MgCdPI in P3m1, trigonal, +1% biaxial strain in the (0001) plane by PBEsol+D3(BJ) (remark: without LO-TO splitting) → top optical phonon 403 cm-1
CdHg4SeTe4 in R-3m, rhombohedral by DFT-LDA (remark: doubtful) → density of states within about 0.2 eV of the Fermi level 0.493 states/eV per atom